Calculated properties

[DFT-PBEsol] (100)-oriented Co3Ag2Cu2 surface (I4mm), 4.0 Å thin film: magnetic moment per atom = 0.8 Bohr magnetons per atom
[DFT-PBEsol] (0001)-oriented Mn3Sn surface (P63/mmc), 4.2 Å thin film: magnetic moment per atom = 1.9 Bohr magnetons per atom
[DFT-HSE06] Mn2Pt5Zn, (100)-cut slab, slab thickness ca. 8 Å, Miller indices {110} in the underlying cubic lattice, V substitution at the outermost Mn positions: magnetic moment per atom = 1.0 Bohr magnetons per atom
[DFT-HSE06] FeAu4, (101)-cut slab, slab thickness ca. 8 Å, Miller indices {551} in the underlying cubic lattice, Ag substitution at the outermost Au positions: magnetic moment per atom = 0.7 Bohr magnetons per atom
[DFT-r2SCAN] Co4Ni6CuRu (I4/mmm): magnetic moment per atom = 1.1 Bohr magnetons per atom
[DFT-HSE06] Co2PtNi9 (P-3m1): magnetic moment per atom = 1.1 Bohr magnetons per atom
[EV93] (100)-oriented Cs2CuMnCl6 surface (I4/mmm), 14.4 Å thin film: magnetic moment per atom = 0.4 Bohr magnetons per atom
[MS-B86bl] (100)-oriented Ca4FeO5 surface (I4/m), 14.7 Å thin film: magnetic moment per atom = 0.4 Bohr magnetons per atom
[DFT-PBEsol] Fe2Co4PdPt5 (Cm): magnetic moment per atom = 1.2 Bohr magnetons per atom
[HISS] Ni3AlAg2Cu9 (Cm): magnetic moment per atom = 0.2 Bohr magnetons per atom
[HISS] (11-20)-oriented TlMnSbI6 surface (P312), 11.3 Å thin film: magnetic moment per atom = 0.6 Bohr magnetons per atom
[DFT-PBEsol] (10-11)-oriented FePt3 surface (P63/mmc), 9.7 Å thin film: magnetic moment per atom = 1.0 Bohr magnetons per atom
[vdW-DF2] Cd3MnS2Se2 (C2/m): magnetic moment per atom = 0.6 Bohr magnetons per atom
[DFT-PBEsol] EuSnF7 (P21): magnetic moment per atom = 0.7 Bohr magnetons per atom
[PBEsol+SOC] (111)-oriented CrRh3 surface (Pm-3m), 4.3 Å thin film (remark: doubtful): magnetic moment per atom = 0.4 Bohr magnetons per atom
[r2SCAN+D3(BJ)-ATM] (010)-oriented TiTaO4 surface (P2/c), 11.3 Å thin film: magnetic moment per atom = 0.2 Bohr magnetons per atom